crystal; system; method; remark; ¹¹⁵In isotropic hyperfine coupling constant [MHz]; principal ¹¹⁵In hyperfine coupling constant of least magnitude [MHz]; ¹¹⁵In hyperfine interaction along the principal axis of second-strongest coupling [MHz]; A_max(¹¹⁵In) (hyperfine principal value of largest magnitude) [MHz]
underdense amorphous InGaZnO4 of density 5.24 g/cm³; "In atom (neighbours O at 2.13, 2.14, 2.15 and 2.33 Å; nearest metal Ga at 3.05 Å; 3.02 Å from the defect) with the most spin in its sphere at an O vacancy holding two H (charge +1; as one H on metal and a hydroxyl; the missing O was bonded to 1 In, 1 Ga and 1 Zn; nearest metals Ga at 1.7 Å, Zn at 2.0 Å, Zn at 2.9 Å, In at 3.0 Å and In at 3.6 Å)"; HSE06 on r2SCAN geometries; "not checked against measurements; a learned potential made the glass; this method's Ga and In couplings were 30 to 70% too small in two measured radicals; the isotropic part lacks core polarization"; 5621; 5550; 5556; 5757